DFT results

KAg2SbS3 (P-1, No. 2) by rev-vdW-DF2 -> calculated Eg 1.55 eV
Cs2CdGe3S8 (P2_12_12_1, No. 19), on the r2SCAN+rVV10 structure by r2SCAN with spin-orbit coupling -> calculated Eg 2.71 eV; vs measured: band gap 3.38 eV (orthorhombic)